With r2SCAN on HSE06 geometries, we obtain for Pb on Zr's site in monoclinic ZrO2 (space group P21/c) (charge +1, spin 1/2, about C1 symmetry, nucleus: Zr with 7 O at 2.06 to 2.28 Å, 2.13 Å from the atom with the most spin) (remark: the isotropic part is numerically unsure by about 3 MHz; the isotropic part lacks core polarization; in a test radical the isotropic part was over 25% off the all-electron value) an a<sub>iso</sub>(⁹¹Zr) of 7.66 MHz.
With r2SCAN on HSE06 geometries, we obtain for a N dopant on an O site paired with a La dopant on a Zr site (NO–LaZr) in zircon (ZrSiO<sub>4</sub>) (charge 0, spin 1, about Cs symmetry, nucleus: Zr with 7 O at 2.05 to 2.30 Å and 1 N at 2.29 Å, 2.29 Å from the atom with the most spin) (remark: the ground state is unsure; the isotropic part is numerically unsure by about 3 MHz; the isotropic part lacks core polarization; in a test radical the isotropic part was over 25% off the all-electron value) an a<sub>iso</sub>(⁹¹Zr) of 10.3 MHz.
With HSE, we obtain for a W dopant on a Hf site paired with a Si dopant on a Hf site (WHf–SiHf) in ordered Hf<sub>0.5</sub>Zr<sub>0.5</sub>O<sub>2</sub> (space group Pc, no. 7) (polar orthorhombic phase, Hf and Zr in alternate (001) planes, charge -1, spin 3/2, about C1 symmetry, nucleus: Zr with 7 O at 2.06 to 2.30 Å, 3.34 Å from the atom with the most spin) (remark: hardly checked against measurements for such a metal; the isotropic part is numerically unsure by about 3 MHz; the isotropic part lacks core polarization) an a<sub>iso</sub>(⁹¹Zr) of -6.31 MHz.